{"formula": "VFe2Pt3(101) surface", "sg": "P4/mmm", "case": "thickness t = 10.5 Å", "xc": "PET-OMat-S (machine-learned potential)", "surface energy [J/m²]": 2.18}
{"formula": "CsCl-type zirconium cobalt(110) surface", "case": "thickness t = 13.3 Å", "xc": "EAM (force field)", "remark": "not the ground state", "surface energy [J/m²]": 1.99}
{"formula": "CaPt3Si", "sg": "I4mm", "case": "(100) surface, 6.0 Å film", "xc": "DFT-r2SCAN", "surface energy [J/m²]": 1.47}
{"formula": "ScZrInGa(110) surface", "sg": "P4mm", "case": "thickness t = 6.5 Å", "xc": "PET-MAD-S 1.6 (machine-learned potential)", "surface energy [J/m²]": 1.32}
{"formula": "perovskite calcium ruthenium trioxide(001) surface", "case": "thickness t = 7.9 Å", "xc": "HSEsol", "remark": "doubtful: it includes the strain energy of another functional's geometry", "surface energy [J/m²]": 1.44}
{"formula": "RhNiCuZn", "sg": "F-43m", "case": "(110) surface, 4.1 Å film", "xc": "PBEsol+SOC", "remark": "doubtful: it includes the strain energy of another functional's geometry", "surface energy [J/m²]": 1.84}
{"formula": "Ti4Co", "sg": "I4/m", "case": "(100) surface, 3.5 Å film", "xc": "DFT-r2SCAN", "surface energy [J/m²]": 2.22}
{"formula": "Au2GaSn2", "sg": "Cmc21", "case": "(010) surface, 13.0 Å film", "xc": "DFT-PBEsol", "surface energy [J/m²]": 0.56}
{"formula": "CoNi2Te2(010) surface", "sg": "Ibam", "case": "thickness t = 10.4 Å", "xc": "r2SCAN+rVV10", "remark": "doubtful: it includes the strain energy of another functional's geometry", "surface energy [J/m²]": 0.61}
{"formula": "FeIr2Pd(11-20) surface", "sg": "R-3m", "case": "thickness t = 6.7 Å", "xc": "vdW-DF", "remark": "doubtful: it includes the strain energy of another functional's geometry", "surface energy [J/m²]": 2.26}
{"formula": "RuNi2Cu(11-20) surface", "sg": "P-6m2", "case": "thickness t = 5.1 Å", "xc": "DFT-r2SCAN", "remark": "doubtful: it includes the strain energy of another functional's geometry", "surface energy [J/m²]": 2.46}
{"formula": "Sn2Ge3SeTe4(100) surface", "sg": "Imm2", "case": "thickness t = 8.4 Å", "xc": "DFT (LDA)", "remark": "doubtful: it includes the strain energy of another functional's geometry", "surface energy [J/m²]": 0.37}
{"formula": "UWC2(001) surface", "sg": "Pnma", "case": "thickness t = 11.0 Å", "xc": "LDA+SOC", "remark": "doubtful: it includes the strain energy of another functional's geometry", "surface energy [J/m²]": 3.51}
{"formula": "HCoO2", "sg": "R-3m", "case": "(11-20) surface, 11.4 Å film", "xc": "DFT-PBEsol", "remark": "doubtful", "surface energy [J/m²]": 1.86}
{"formula": "Zr3IrNi2Zn3", "sg": "P-62m", "case": "(10-10) surface, 12.2 Å film", "xc": "DFT (LDA)", "remark": "doubtful: it includes the strain energy of another functional's geometry", "surface energy [J/m²]": 2.51}
{"formula": "BaIn4Ge2(001) surface", "sg": "P4_2/mnm", "case": "thickness t = 8.9 Å", "xc": "DFT-HSE06", "remark": "doubtful: it includes the strain energy of another functional's geometry", "surface energy [J/m²]": 0.44}
{"formula": "LuAgTe2(100) surface", "sg": "P-42_1m", "case": "thickness t = 10.3 Å", "xc": "DFT-r2SCAN", "surface energy [J/m²]": 0.47}
{"formula": "Ag2SiSe3(100) surface", "sg": "Cmc2_1", "case": "thickness t = 12.0 Å", "xc": "DFT (LDA)", "remark": "doubtful: it includes the strain energy of another functional's geometry", "surface energy [J/m²]": 0.19}
{"formula": "Lu2Cu2In(100) surface", "sg": "P4/mbm", "case": "thickness t = 7.2 Å", "xc": "DFT-HSE06", "remark": "doubtful: it includes the strain energy of another functional's geometry", "surface energy [J/m²]": 1.36}
{"formula": "perovskite NaOsO3(100) surface", "case": "thickness t = 8.0 Å", "xc": "DFT-HSE06", "remark": "doubtful: it includes the strain energy of another functional's geometry", "surface energy [J/m²]": 1.14}
{"formula": "Hf3RhCo2Al3(10-10) surface", "sg": "P-62m", "case": "thickness t = 11.9 Å", "xc": "DFT-r2SCAN", "surface energy [J/m²]": 2.37}
{"formula": "Mg2Zn3Al2", "sg": "C2/m", "case": "(110) surface, 11.1 Å film", "xc": "WC", "remark": "doubtful: it includes the strain energy of another functional's geometry", "surface energy [J/m²]": 0.96}
{"formula": "HfRu2Ge(110) surface", "sg": "Fm-3m", "case": "thickness t = 4.4 Å", "xc": "BLYP", "remark": "doubtful: it includes the strain energy of another functional's geometry", "surface energy [J/m²]": 1.32}
{"formula": "TiIrO4(110) surface", "sg": "I4_1md", "case": "thickness t = 9.3 Å", "xc": "DFT-r2SCAN", "surface energy [J/m²]": 1.58}
{"formula": "SrPdCuAsSb(100) surface", "sg": "P4/nmm", "case": "thickness t = 4.5 Å", "xc": "DFT-PBEsol", "surface energy [J/m²]": 0.76}
{"formula": "TaNbC2(101) surface", "sg": "I4_1/amd", "case": "thickness t = 8.0 Å", "xc": "DFT-HSE06", "remark": "doubtful: it includes the strain energy of another functional's geometry", "surface energy [J/m²]": 2.49}
{"formula": "HfNiGe2(100) surface", "sg": "Pmn2_1", "case": "thickness t = 7.8 Å", "xc": "DFT-r2SCAN", "surface energy [J/m²]": 1.35}
{"formula": "Au2Ag7", "sg": "P-62m", "case": "(10-10) surface, 20.6 Å film", "xc": "r2SCAN+SOC", "remark": "doubtful: it includes the strain energy of another functional's geometry", "surface energy [J/m²]": 0.95}
{"formula": "In2GaAlTe4(100) surface", "sg": "I-42m", "case": "thickness t = 12.4 Å", "xc": "PET-OMat-S (machine-learned potential)", "surface energy [J/m²]": 0.10}
{"formula": "Ta5WMo6(001) surface", "sg": "Immm", "case": "thickness t = 6.8 Å", "xc": "HISS", "remark": "doubtful: it includes the strain energy of another functional's geometry", "surface energy [J/m²]": 3.38}
{"formula": "MgCd2S2Te", "sg": "P3m1", "case": "(11-20) surface, 6.4 Å film", "xc": "DFT-HSE06", "surface energy [J/m²]": 0.34}
{"formula": "InGaB2As4(010) surface", "sg": "P1", "case": "thickness t = 9.2 Å", "xc": "DFT-PBEsol", "surface energy [J/m²]": 0.58}